At the r2SCAN level, Cu2AlBS4 (space group No. 82) shows a magnetic moment of 0.00 μB per atom.